Simulation summary

Task: estimate the r2SCAN on HSE06 geometries result for Ga-site Si neighboring a H interstitial in gallium monoarsenide (charge +1, spin 1/2, about C3v symmetry, nucleus: As with 4 Ga at 2.43 to 2.46 Å, 3.66 Å from the atom with the most spin, mean of 3 alike) (remark: this charge is never the stable one).
Answer: CQ(⁷⁵As) -7.58 MHz and integrated spin magnetization in the atom's Voronoi volume 0.020 electrons

Q: What does r2SCAN on HSE06 geometries give for N-site As neighboring Ga-site Ca in gallium mononitride (charge 0, spin 1/2, about C3v symmetry, nucleus: As with 3 Ga at 2.28 Å and 1 Ca at 2.63 Å, part of the defect and with the most spin)?
A: The CQ(⁷⁵As) is 209 MHz and the integrated spin magnetization in the atom's Voronoi volume is 0.563 electrons.